Crystal & Symmetry & Case & Method & Remark & Surface energy [J m⁻²] \\
\hline
ZrNb$_{8}$ (310) & I4/mmm & - & DFT (r2SCAN) & - & 2.20 \\
ZrSnTe$_{3}$ (10-14) & R-3 & - & DFT (r2SCAN) & - & 0.24 \\
Fe$_{2}$Se$_{3}$S (011) & Pmn2$_{1}$ & non-spin-polarized & r²SCAN+rVV10 & may be polar & 1.27 \\
ScBO3 & P21/c & (21-1) surface & DFT (r2SCAN) & perhaps lowered by a distortion & 0.91 \\
Ca$_{2}$GeSe$_{3}$ (0001) & P-3m1 & - & r²SCAN+rVV10 & may be polar & 1.80 \\
In$_{4}$Se (231) & I4/m & - & r²SCAN+rVV10 & perhaps lowered by a distortion & 0.36 \\
Pt$_{3}$Si$_{2}$ (110) & P2$_{1}$/m & - & DFT (r2SCAN) & - & 1.05 \\
Y$_{2}$Re$_{3}$Ru (10-10) & P6$_{3}$/mmc & - & DFT (r2SCAN) & - & 2.07 \\